{"formula": "Tl2Cd2Hf3S9", "sg": "C2/m", "xc": "r2SCAN+rVV10", "bulk modulus [GPa]": 60}
{"formula": "Mn7Ga", "sg": "Im-3m", "xc": "r²SCAN", "shear modulus [GPa]": 53.8, "Young's modulus [GPa]": 133}
{"formula": "LiSmS2", "sg": "R-3m", "xc": "r2SCAN+rVV10", "volume [Å³ per atom]": 21.2}
{"formula": "LaRh2P2", "sg": "P4/nmm", "xc": "r²SCAN", "density [g/cm³]": 7.96, "energy above competing phases [meV/atom]": 2, "cohesive energy [eV/atom]": 5.55, "states at Fermi level [per eV per atom]": 0.50}
{"formula": "V2C", "sg": "Pnma", "xc": "r²SCAN", "density [g/cm³]": 5.85, "energy above competing phases [meV/atom]": -63, "cohesive energy [eV/atom]": 6.22, "states at Fermi level [per eV per atom]": 0.27, "experimental value": "V2C (hexagonal L'3, P63/mmc): density = 5.62 g/cm³ (calculated from lattice constants, X-ray density)"}
{"formula": "Fe3VO6", "sg": "C2", "xc": "r2SCAN+U", "energy of formation [eV per atom]": -1.88}
{"formula": "TlMnFeSe3", "sg": "C2221", "xc": "r²SCAN", "energy of formation [eV per atom]": -0.59}
{"formula": "Rb4AuI3", "sg": "I4/mmm", "xc": "r²SCAN", "density [g/cm³]": 3.91, "energy above competing phases [meV/atom]": 22, "cohesive energy [eV/atom]": 2.62}
{"formula": "ordered Ta0.5Nb2.5Si2", "sg": "P4/m", "xc": "r²SCAN", "computed band gap [eV]": 0.00}
{"formula": "Sr2BN2I", "sg": "P21/m", "xc": "r²SCAN", "density [g/cm³]": 3.91, "energy above competing phases [meV/atom]": -17, "cohesive energy [eV/atom]": 4.93, "experimental value": "Sr2BN2I (monoclinic): density = 3.936 g/cm³ (calculated from X-ray cell)"}
{"formula": "TlTaSe3", "sg": "Pnma", "xc": "r²SCAN", "net moment [μB per atom]": 0.00}
{"formula": "PrB2O4Cl", "sg": "P-1", "xc": "r2SCAN+rVV10", "bulk modulus [GPa]": 87}